First-principles data

compound & space group & theory & result \\
\hline
C$_{24}$H$_{22}$N$_4$O$_6$ & P-1 & r²SCAN+rVV10 & first-neighbor distance r(H–O) 1.00 Å; first-neighbor distance r(H–N) 1.01 Å; first-neighbor distance r(C–H) 1.08 Å; first-neighbor distance r(C–O) 1.25 Å; first-neighbor distance r(O–N) 1.31 Å; shortest C–C distance 1.37 Å \\
Ag2 Cs2 Te4 Ti1 & C222 & r²SCAN+rVV10 shifted to the HSE06 gap & long-wavelength limit of the optical refractive index n$_∞$ 2.54; high-frequency relative permittivity 6.46; refractive index at 589 nm 3.05; Δn(λ → ∞) 0.046; birefringence Δn at 589 nm 0.137; direct absorption edge (α = 1 μm⁻¹) 2.17 eV \\
Cr4 Si7 Zr4 & I4/mmm & r2SCAN & N(E$_F$) 0.51 per eV per atom \\
Cl7 K1 Pu2 & Cmmm & r²SCAN+U & V$_{zz}$(K) -0.68 ×10²¹ V/m²; electric field gradient asymmetry η at the potassium nucleus 0.54; magnitude of e²qQ/h at the K site 0.988 MHz; maximum potassium nuclear quadrupole resonance (NQR) frequency 0.518 MHz \\